DFT results

Formula & Space group & Case & Method & Remark & Result \\
\hline
InAlSb$_{2}$ & I$\bar{4}$2d, No. 122 & at 600 K & r²SCAN+rVV10 & - & wavenumber below which vibrational modes carry 50% of the heat current 26 cm^-1; wavenumber below which vibrational modes carry 90% of the heat current 72 cm^-1 \\
α-cristobalite germanium dioxide & P4$_{1}$2$_{1}$2, No. 92 & - & r2SCAN & - & wavenumber of the most intense infrared band 846 cm^-1; intensity of the strongest infrared line 812 km/mol; sum of IR intensities 1762 km/mol; frequency of the highest polar LO mode 963 cm^-1 \\
IrAsTe & P2$_{1}$3, No. 198 & - & r2SCAN & signs depend on the cell's orientation & d$_{14}$ (SHG) -29.9 pm/V \\
SrWN$_{3}$ & C2/m, No. 12 & at 300 K & r2SCAN & - & κ$_{lat}$ 7.9 W/(m K); lattice contribution to thermal conductivity in the isotopically pure limit 8.0 W/(m K); lattice contribution to the thermal conductivity with 100 nm grains 5.2 W/(m K); thermal diffusivity due to phonons 3.9 mm²/s; isochoric heat capacity Cv 2.03 MJ/(m³ K); heat-capacity-weighted anharmonic linewidth-to-frequency ratio in percent 1.7 \\
CuBO$_{2}$ & I$\bar{4}$2d, No. 122 & negative charge carriers (e⁻) & HSE06 + spin-orbit coupling & - & maximum power factor divided by relaxation time at room temperature 3.0 ×10¹⁰ W/(m K² s); maximum power factor divided by relaxation time at 600 K 8.4 ×10¹⁰ W/(m K² s); maximum power factor divided by relaxation time at 900 K 15 ×10¹⁰ W/(m K² s) \\
SiTe & Cmc21 & - & r²SCAN+rVV10 & - & r.m.s. amplitude of vibration of silicon parallel to the a axis at 298 K 0.101 Å; r.m.s. amplitude of vibration of silicon parallel to the b axis at 298 K 0.120 Å; rms thermal displacement of Si atoms parallel to c at 298 K 0.109 Å; r.m.s. amplitude of vibration of tellurium parallel to the a axis at 298 K 0.103 Å; r.m.s. amplitude of vibration of tellurium parallel to the b axis at 298 K 0.122 Å; rms thermal displacement of Te atoms parallel to c at 298 K 0.140 Å \\
DyCo3B2 & P6/mmm, hexagonal & - & r2SCAN & - & rms thermal displacement of Dy atoms parallel to c at 298 K 0.053 Å; rms displacement of Dy perpendicular to c at 298 K 0.070 Å; rms thermal displacement of Co atoms parallel to c at 298 K 0.066 Å; rms displacement of Co perpendicular to c at 298 K 0.054 Å; rms thermal displacement of B atoms parallel to c at 298 K 0.064 Å; rms displacement of B perpendicular to c at 298 K 0.072 Å \\
copper(III) oxide (Cu$_{2}$O$_{3}$) & R$\bar{3}$c, No. 167 & at 600 K & r2SCAN & - & median mean free path of heat carriers 27 nm; median phonon group velocity (heat-carrying modes) 3.6 km/s; κ-weighted median phonon relaxation time 6.6 ps \\
ThCu2P2 & P-3m1 & at 300 K & r2SCAN & - & lattice contribution to the thermal conductivity along a within one grain of size 100 nm 7.2 W/(m K); phonon thermal conductivity in the b direction inside one 100 nm grain 7.2 W/(m K); lattice thermal conductivity along the c axis within a single 100 nm grain 3.5 W/(m K) \\
beta-Mn$_{3}$Al$_{9}$Si & - & at 600 K & r2SCAN & metallic, and in good metals electrons carry most of the heat; the lattice part leaves out scattering by electrons, so may be too high & κ$_{ph}$ ∥ a 3.5 W/(m K); phonon thermal conductivity along b 3.5 W/(m K); lattice thermal conductivity along the c axis 4.0 W/(m K) \\
ScPSe$_{2}$S$_{2}$ & P$\bar{1}$, No. 2 & p-type carriers & HSE06 + spin-orbit coupling & - & maximum power factor divided by relaxation time at room temperature 9.3 ×10¹⁰ W/(m K² s); maximum power factor divided by relaxation time at 600 K 15 ×10¹⁰ W/(m K² s); maximum power factor divided by relaxation time at 900 K 18 ×10¹⁰ W/(m K² s) \\
Gd(SO$_{4}$)Cl & P2$_{1}$/c, No. 14 & - & r²SCAN and HSE06 & - & frequency of the highest polar LO mode 1330 cm^-1 \\
MgScON & P4/mmm, No. 123 & - & r2SCAN & without LO-TO splitting & ω$_{max}$(Γ) 558 cm^-1 \\
Mn4SiO7 & P63 & - & r²SCAN+U & - & phonon cut-off frequency ν$_{max}$ 958 cm^-1; highest LO phonon frequency at Γ 954 cm^-1; first moment of the normalized phonon density of states 383 cm^-1; first-moment Debye temperature 735 K; maximum phonon gap 201 cm^-1; zero-point energy 71.2 meV per atom \\
LaY7O12 & C2/c & O 1s core level, reference: IrO2, in space group 136 & r2SCAN & - & core-level-to-VBM binding energy difference 527.45 eV; XPS binding energy shift -2.55 eV; initial-state BE shift -4.18 eV; final-state contribution to the core-level shift 1.63 eV \\
lanthanum(III) selenide (La$_{2}$Se$_{3}$) & P2$_{1}$/m, No. 11 & - & r²SCAN+rVV10 & - & root-mean-square displacement of La along one axis at 298 K 0.093 Å; root-mean-square displacement of Se along one axis at 298 K 0.099 Å \\